DFT results

ZnInGaO4 in R3m, Co on In's site, ordered model, charge +1, 1 unpaired electron, no free-carrier scattering, 1e20 defects/cm³, averaged over directions / HSE06 (partly with r2SCAN force constants) + T-matrix and Boltzmann transport (remark: the same calculation in r2SCAN missed its lab check on dopants that give free carriers; the defect's scattering is probably a little low; leaves out scattering by the defect's spin or reorientation; the change in the bonds probably reaches beyond the atoms calculated; the real, disordered material conducts heat much less well) / lattice thermal conductivity (T = 300 K, boundary mean free path Λb = 20 nm) 5.27 W/m-K / lattice thermal conductivity (T = 300 K, boundary mean free path Λb = 100 nm) 9.22 W/m-K / lattice thermal conductivity (T = 300 K, boundary mean free path Λb = 1000 nm) 15.4 W/m-K
amorphous In-Ga-O with In:Ga = 1:1, Ga atom (bonded to 6 O; 3.33 Å from the defect) at interstitial H (charge +1; as a hydroxyl; nearest metals Ga at 2.4 Å, In at 2.6 Å, In at 2.6 Å, In at 2.7 Å and In at 2.9 Å) / HSE06 on r2SCAN geometries (remark: such values missed their lab check; a learned potential made the glass) / C_Q (e²qQ/h) of ⁷¹Ga 19.4 MHz
amorphous HfO2 and amorphous SiO2 between TiN(001) electrodes with 1.7 more O per nm², Si atom (bonded to 3 O at 1.66 to 1.69 Å and 1 Ti at 2.87 Å; 1.1 Å from the defect's centre; 3.0 Å into the amorphous SiO2 from the electrode's outer plane) at an O vacancy (2.0 Å into the amorphous SiO2 from the electrode's outer plane) in a stack / r²SCAN (remark: one small model of the interface; the stack has a lower, rebuilt form) / silicon net charge from Bader partitioning of the ground-state density 2.07 e / on-site electron population difference, core-hole state minus ground state, in bands within ~1 eV of EF 0.00
Ti2CN in I41/amd, Au_i diffusion, atomically ordered alloy / r²SCAN (remark: not checked against measurements) / energy barrier for migration parallel to [100] 2.36 eV / migration energy for three-dimensional diffusion 2.38 eV / formation energy of the highest transition state for Au migration, referenced to bulk Au 12.85 eV / energy cost of the true interstitial over the most stable form, where it replaces a host atom on its site 1.65 eV / diffusion barrier between interstitial sites, excluding paths that rest on a host atom's site 0.72 eV
*HCOOH → *HCOO + *H on Mo(321) predosed with bromine to 6.3 atoms nm⁻², periodic surface cell of 1.11 square nanometres / harmonic transition-state theory on optB88-vdW//rev-vdW-DF2 (remark: the same calculation in rev-vdW-DF2 missed its lab check on clean surfaces' barriers; any barrier to entering the layer is left out) / log₁₀ of the reaction probability per gas-surface collision at 300 °C, without blocking by the layer 0.0
near-interface V_Ge at SiO2/relaxed Si0.25Ge0.75(001), EF at the VBM of Si0.25Ge0.75, vs. Ge, 4.7 Å into the Si0.25Ge0.75 from interface 2, site bonded to 3 Ge + 1 Si / HISS (remark: one site in one model; includes a wider rearrangement of the stack; not converged with the cell's size; a broken-symmetry spin state; not checked against measurements) / E^f (q = -2) 4.97 eV
TaC in Fm-3m, Cd_i diffusion / r²SCAN / QB(Cd, TS) from Bader charge analysis 0.39 e / Cd magnetic moment at the saddle point 0 μB / saddle-point relaxation volume 28.8 Å³ / nearest cadmium-carbon distance at the transition state 1.97 Å / nearest cadmium-tantalum distance at the transition state 2.32 Å
polar Pca2_1 HfO2(111) slab between the (0001) faces of two ruthenium electrodes shorted together, 6 cation planes thick, hcp Ru strained to fit the film, abrupt single-domain model, polarization counted from cubic fluorite, with 1/2 O removed and 1/2 F added for each outermost cation at its top interface, polarized away from the top interface / r2SCAN+rVV10 (remark: not checked against measurements) / polarization along the film normal for the mid-film structure at zero electric field, with respect to cubic fluorite 36.2 μC cm⁻² / electric displacement at the centre of the film 37.6 μC cm⁻² / out-of-plane strain at the film centre with respect to bulk constrained to the same in-plane lattice 0.0 % / mean out-of-plane polar shift between the cation and anion sublattices in the bulk 0.17 Å